| formula | symmetry | functional | field gradient Vzz (Y) [×10²¹ V/m²] | field gradient's asymmetry (Y) | field gradient Vzz (Zr) [×10²¹ V/m²] | field gradient's asymmetry (Zr) | quadrupole coupling size (Zr) [MHz] | highest NQR line (Zr) [MHz] |
|---|---|---|---|---|---|---|---|---|
| Y-Zr-Ag compound YZrAg | Cmcm, No. 63 | r2SCAN | -4.22 | 0.88 | -5.66 | 0.96 | 24.1 | 6.41 |